Simulation summary

At the HSE06 on r²SCAN geometries level, an O atom (bonded to 2 In and 2 Zn; to 1 In and 3 Zn without the defect; 3.72 Å from the defect) at interstitial H (charge +1; as a hydroxyl; nearest metals Zn at 2.3 Å, In at 2.7 Å, Zn at 2.8 Å, In at 2.9 Å and Zn at 3.0 Å) in a-InZnO (In:Zn = 1:2) (remark: such values missed their lab check; a learned potential made the glass; includes a lasting rearrangement of the glass) shows a ¹⁷O NMR quadrupolar coupling parameter C_Q of 4.18 MHz.
According to LAK on r²SCAN geometries, an O atom (bonded to 3 Ga at 1.91 to 2.05 Å) in a-GaZnO (Ga:Zn = 5:1) (quenched sample no. 4, free of defects) (remark: such values missed their lab check; a learned potential made the glass) has a ¹⁷O NMR quadrupolar coupling parameter C_Q of 4.39 MHz.
At the LAK on r²SCAN geometries level, an O atom (bonded to 1 In, 2 Ga and 1 Zn at 1.88 to 2.25 Å) in amorphous In-Ga-Zn-O (In:Ga:Zn = 3:2:1) (quenched sample no. 5, free of defects) (remark: such values missed their lab check; a learned potential made the glass) shows a ¹⁷O NMR quadrupolar coupling parameter C_Q of 3.45 MHz.
At the LAK on r²SCAN geometries level, an O atom (bonded to 3 In and 1 Ga; 3.59 Å from the defect) at interstitial H (charge +1; as a hydroxyl; nearest metals In at 2.3 Å, Ga at 2.4 Å, Ga at 2.7 Å, In at 3.0 Å and In at 3.2 Å) in a-InGaO (In:Ga = 2:1) (remark: such values missed their lab check; a learned potential made the glass) shows a ¹⁷O NMR quadrupolar coupling parameter C_Q of -1.99 MHz.
At the HSE06 on r²SCAN geometries level, an O atom (bonded to 2 Ga and 1 Zn; 3.05 Å from the defect) at an O vacancy (charge 0; the missing O was bonded to 2 Ga and 1 Zn; nearest metals Ga at 1.3 Å, Ga at 1.5 Å, Zn at 3.1 Å, Ga at 3.9 Å and In at 3.9 Å) in amorphous InGaZnO4 of low density (5.24 g/cm³) (remark: such values missed their lab check; a learned potential made the glass) shows a ¹⁷O NMR quadrupolar coupling parameter C_Q of 5.34 MHz.
According to LAK on r²SCAN geometries, an O atom (bonded to 3 Ga; 2.53 Å from the defect) at interstitial H (charge -1; as H on metal; nearest metals Ga at 1.7 Å, In at 1.9 Å, Ga at 2.9 Å, Ga at 3.0 Å and In at 3.5 Å) in a-InGaO (In:Ga = 1:1) (remark: such values missed their lab check; a learned potential made the glass; usually not the lowest form at this charge) has a ¹⁷O NMR quadrupolar coupling parameter C_Q of 4.39 MHz.
At the LAK on r²SCAN geometries level, an O atom (bonded to 2 In and 1 Ga; 2.53 Å from the defect) at interstitial H (charge -1; as H on metal; nearest metals Ga at 1.7 Å, Ga at 1.8 Å, Ga at 2.6 Å, Zn at 2.7 Å and In at 3.1 Å) in amorphous In-Ga-Zn-O (In:Ga:Zn = 1:4:1) (remark: such values missed their lab check; a learned potential made the glass; usually not the lowest form at this charge) shows a ¹⁷O NMR quadrupolar coupling parameter C_Q of 4.39 MHz.
According to LAK on r²SCAN geometries, an O atom (bonded to 4 In; 2.67 Å from the defect) at an O vacancy with one H 2.5 Å away (charge -1; as H on metal; the missing O was bonded to 4 In; the metals nearest to the vacant site are In at 1.6 Å, In at 1.9 Å, In at 2.4 Å, In at 2.6 Å and Zn at 3.6 Å) in a-InZnO (In:Zn = 2:1) (remark: such values missed their lab check; a learned potential made the glass; it may ionize in a larger cell; metals trap two of the electrons, and in HSE06 such forms are almost never as stable as charge +1) has a ¹⁷O NMR quadrupolar coupling parameter C_Q of -2.10 MHz.
At the HSE06 on r²SCAN geometries level, an O atom (bonded to 2 Ga and 1 Zn; 3.02 Å from the defect) at interstitial H (charge -1; as a hydroxyl; nearest metals Zn at 2.5 Å, Ga at 2.5 Å, Zn at 2.6 Å, Ga at 2.7 Å and Zn at 2.8 Å) in amorphous In-Ga-Zn-O (In:Ga:Zn = 1:1:2) (remark: such values missed their lab check; a learned potential made the glass; metals trap two of the electrons, and in HSE06 such forms are almost never as stable as charge +1; includes a lasting rearrangement of the glass) shows a ¹⁷O NMR quadrupolar coupling parameter C_Q of 3.76 MHz.
At the r2SCAN level, an O atom (bonded to 3 In and 1 Ga; 3.10 Å from the defect) at interstitial H (charge -1; as a hydroxyl; nearest metals Ga at 2.3 Å, In at 2.7 Å, In at 2.8 Å, In at 2.9 Å and In at 3.1 Å) in a-InGaO (In:Ga = 3:1) (remark: such values missed their lab check; a learned potential made the glass; metals trap two of the electrons, and in HSE06 such forms are almost never as stable as charge +1; includes a lasting rearrangement of the glass; the sign means little, as η is near 1) shows a ¹⁷O NMR quadrupolar coupling parameter C_Q of 2.66 MHz and an asymmetry parameter of the nuclear quadrupole interaction of 0.94.
According to LAK on r²SCAN geometries, an O atom (bonded to 3 Zn; 2.93 Å from the defect) at an O vacancy holding one H (charge +1; as H on metal; the missing O was bonded to 4 Zn; nearest metals Zn at 2.0 Å, Zn at 2.0 Å, Zn at 2.9 Å, Zn at 2.9 Å and Zn at 3.3 Å) in amorphous In-Ga-Zn-O (In:Ga:Zn = 1:3:6) (remark: such values missed their lab check; a learned potential made the glass) has a ¹⁷O NMR quadrupolar coupling parameter C_Q of 2.22 MHz.
At the r2SCAN level, an O atom (bonded to 3 Ga; 3.28 Å from the defect) at an O vacancy (charge 0; the missing O was bonded to 3 Ga; nearest metals Ga at 1.4 Å, Ga at 1.8 Å, Ga at 2.2 Å, Ga at 2.8 Å and Ga at 3.0 Å) in Ga2O3 in the amorphous state (remark: such values missed their lab check; a learned potential made the glass) shows a ¹⁷O NMR quadrupolar coupling parameter C_Q of 5.64 MHz and an asymmetry parameter of the nuclear quadrupole interaction of 0.13.
According to r2SCAN, an O atom (bonded to 2 In and 1 Zn; 2.58 Å from the defect) at an O vacancy holding two H (charge 0; as two H on metals; the missing O was bonded to 3 In; nearest metals In at 2.0 Å, In at 2.1 Å, In at 2.2 Å, In at 3.3 Å and Zn at 3.3 Å) in a-InZnO (In:Zn = 5:1) (remark: such values missed their lab check; a learned potential made the glass) has a ¹⁷O NMR quadrupolar coupling parameter C_Q of 4.63 MHz and an asymmetry parameter of the nuclear quadrupole interaction of 0.38.
At the LAK on r²SCAN geometries level, an O atom (bonded to 3 In at 2.07 to 2.11 Å) in amorphous In-Ga-Zn oxide (In:Ga:Zn = 3:1:1) (defect-free, quenched sample 8) (remark: such values missed their lab check; a learned potential made the glass) shows a ¹⁷O NMR quadrupolar coupling parameter C_Q of 4.02 MHz.
At the r2SCAN level, an O atom (bonded to 1 Ga and 3 Zn; 3.31 Å from the defect) at interstitial H (charge -1; as H on metal; nearest metals Ga at 1.5 Å, Zn at 2.8 Å, Zn at 2.9 Å, Ga at 3.1 Å and Ga at 3.2 Å) in a-GaZnO (Ga:Zn = 1:1) (remark: such values missed their lab check; a learned potential made the glass; usually not the lowest form at this charge) shows a ¹⁷O NMR quadrupolar coupling parameter C_Q of 2.26 MHz and an asymmetry parameter of the nuclear quadrupole interaction of 0.41.
According to LAK on r²SCAN geometries, an O atom (bonded to 3 In and 1 Zn at 1.90 to 2.47 Å) in amorphous In-Ga-Zn oxide (In:Ga:Zn = 1:3:2) (defect-free, quenched sample 6) (remark: such values missed their lab check; a learned potential made the glass) has a ¹⁷O NMR quadrupolar coupling parameter C_Q of -2.14 MHz.
At the LAK on r²SCAN geometries level, an O atom (bonded to 3 In and 1 Zn; 2.91 Å from the defect) at interstitial H (charge -1; as H on metal; nearest metals In at 1.9 Å, In at 2.0 Å, Ga at 2.7 Å, In at 3.1 Å and Zn at 3.2 Å) in amorphous In-Ga-Zn-O (In:Ga:Zn = 2:3:1) (remark: such values missed their lab check; a learned potential made the glass; usually not the lowest form at this charge; includes a lasting rearrangement of the glass) shows a ¹⁷O NMR quadrupolar coupling parameter C_Q of 3.11 MHz.
According to r²SCAN with semicore states, an O atom (bonded to 2 Ga and 1 Zn at 1.82 to 1.98 Å) in a-GaZnO (Ga:Zn = 2:1) (quenched sample no. 4, free of defects) (remark: such values missed their lab check; a learned potential made the glass) has a ¹⁷O NMR quadrupolar coupling parameter C_Q of 6.18 MHz.
At the r²SCAN with semicore states level, an O atom (bonded to 1 In and 2 Ga at 1.84 to 2.32 Å) in a-InGaO (In:Ga = 1:2) (quenched sample no. 3, free of defects) (remark: such values missed their lab check; a learned potential made the glass) shows a ¹⁷O NMR quadrupolar coupling parameter C_Q of 4.98 MHz.
At the LAK on r²SCAN geometries level, an O atom (bonded to 1 In and 3 Zn; 2.82 Å from the defect) at an O vacancy (charge 0; the missing O was bonded to 2 In and 2 Zn; nearest metals In at 1.5 Å, In at 2.0 Å, Zn at 2.5 Å, Zn at 2.9 Å and Zn at 3.0 Å) in a-InZnO (In:Zn = 1:3) (remark: such values missed their lab check; a learned potential made the glass; includes a lasting rearrangement of the glass; the sign means little, as η is near 1) shows a ¹⁷O NMR quadrupolar coupling parameter C_Q of 2.75 MHz.
At the r²SCAN with semicore states level, an O atom (bonded to 4 Zn at 1.91 to 2.01 Å) in amorphous In-Ga-Zn-O (In:Ga:Zn = 5:1:6) (quenched sample no. 6, free of defects) (remark: such values missed their lab check; a learned potential made the glass) shows a ¹⁷O NMR quadrupolar coupling parameter C_Q of 1.30 MHz.
According to LAK on r²SCAN geometries, an O atom (bonded to 1 In and 2 Zn; 2.78 Å from the defect) at an O vacancy (charge +2; the missing O was bonded to 2 Ga and 2 Zn; nearest metals Ga at 2.1 Å, Zn at 2.2 Å, Zn at 2.4 Å, Ga at 2.4 Å and Zn at 3.2 Å) in amorphous In-Ga-Zn-O (In:Ga:Zn = 2:1:3) (remark: such values missed their lab check; a learned potential made the glass) has a ¹⁷O NMR quadrupolar coupling parameter C_Q of 4.59 MHz.
According to LAK on r²SCAN geometries, an O atom (bonded to 3 Ga; 2.84 Å from the defect) (the higher in coupling of 2 such) at an O vacancy with two H 3.9 and 4.1 Å away (charge 0; as two H on metals; the missing O was bonded to 3 Ga; the metals nearest to the vacant site are Ga at 2.1 Å, Ga at 2.1 Å, Ga at 2.8 Å, Ga at 2.9 Å and Ga at 2.9 Å) in a-InGaO (In:Ga = 1:5) (remark: such values missed their lab check; a learned potential made the glass; includes a lasting rearrangement of the glass) has a ¹⁷O NMR quadrupolar coupling parameter C_Q of 4.69 MHz.
According to r2SCAN, an O atom (bonded to 4 In; 3.50 Å from the defect) at an O vacancy (charge 0; the missing O was bonded to 1 In and 2 Ga; nearest metals Ga at 1.1 Å, Ga at 1.7 Å, In at 2.6 Å, In at 3.0 Å and Zn at 3.3 Å) in amorphous In-Ga-Zn-O (In:Ga:Zn = 2:1:1) (remark: such values missed their lab check; a learned potential made the glass; the sign means little, as η is near 1) has a ¹⁷O NMR quadrupolar coupling parameter C_Q of -2.00 MHz and an asymmetry parameter of the nuclear quadrupole interaction of 0.95.
According to HSE06 on r²SCAN geometries, an O atom (bonded to 1 In and 3 Zn; 3.45 Å from the defect) at interstitial H (charge -1; as a hydroxyl; nearest metals Zn at 2.5 Å, In at 2.8 Å, In at 3.0 Å, In at 3.1 Å and Zn at 3.2 Å) in amorphous In-Ga-Zn-O (In:Ga:Zn = 2:1:2) (remark: such values missed their lab check; a learned potential made the glass; metals trap two of the electrons, and in HSE06 such forms are almost never as stable as charge +1) has a ¹⁷O NMR quadrupolar coupling parameter C_Q of 3.24 MHz.
At the LAK on r²SCAN geometries level, an O atom (bonded to 2 In and 2 Zn at 1.94 to 2.19 Å) in a-InZnO (In:Zn = 1:5) (quenched sample no. 3, free of defects) (remark: such values missed their lab check; a learned potential made the glass) shows a ¹⁷O NMR quadrupolar coupling parameter C_Q of 2.18 MHz.
According to LAK on r²SCAN geometries, an O atom (bonded to 1 Ga and 2 Zn at 1.82 to 1.99 Å) in a-GaZnO (Ga:Zn = 1:2) (quenched sample no. 6, free of defects) (remark: such values missed their lab check; a learned potential made the glass) has a ¹⁷O NMR quadrupolar coupling parameter C_Q of 3.90 MHz.
According to LAK on r²SCAN geometries, an O atom (bonded to 4 Zn; 2.65 Å from the defect) at an O vacancy (charge +2; the missing O was bonded to 5 Zn; nearest metals Zn at 2.3 Å, Zn at 2.3 Å, Zn at 2.4 Å, Zn at 2.6 Å and Zn at 2.7 Å) in a-GaZnO (Ga:Zn = 1:5) (remark: such values missed their lab check; a learned potential made the glass; includes a lasting rearrangement of the glass) has a ¹⁷O NMR quadrupolar coupling parameter C_Q of -2.93 MHz.
At the LAK on r²SCAN geometries level, an O atom (bonded to 3 In and 1 Zn; 2.53 Å from the defect) at an O vacancy holding two H (charge +2; as one H on metal and a hydroxyl; the missing O was bonded to 2 In and 2 Zn; nearest metals In at 1.9 Å, Zn at 2.1 Å, Zn at 2.2 Å, In at 2.6 Å and Zn at 3.7 Å) in amorphous In-Ga-Zn oxide (In:Ga:Zn = 5:1:3) (remark: such values missed their lab check; a learned potential made the glass) shows a ¹⁷O NMR quadrupolar coupling parameter C_Q of -1.94 MHz.
According to r²SCAN with semicore states, an O atom (bonded to 4 In at 2.12 to 2.52 Å) in amorphous In2O3 (defect-free, quenched sample 7) (remark: such values missed their lab check; a learned potential made the glass) has a ¹⁷O NMR quadrupolar coupling parameter C_Q of -3.54 MHz.
According to r2SCAN, an O atom (bonded to 3 In and 1 Ga; 3.62 Å from the defect) at interstitial H (charge +1; as a hydroxyl; nearest metals Ga at 2.3 Å, In at 2.7 Å, In at 2.7 Å, In at 2.9 Å and In at 2.9 Å) in amorphous In-Ga-Zn-O (In:Ga:Zn = 3:1:2) (remark: such values missed their lab check; a learned potential made the glass; includes a lasting rearrangement of the glass) has a ¹⁷O NMR quadrupolar coupling parameter C_Q of 1.66 MHz and an asymmetry parameter of the nuclear quadrupole interaction of 0.70.
At the r²SCAN with semicore states level, an O atom (bonded to 3 In and 1 Ga at 1.88 to 2.32 Å) in amorphous In-Ga-Zn-O (In:Ga:Zn = 4:1:1) (quenched sample no. 7, free of defects) (remark: such values missed their lab check; a learned potential made the glass) shows a ¹⁷O NMR quadrupolar coupling parameter C_Q of -3.23 MHz.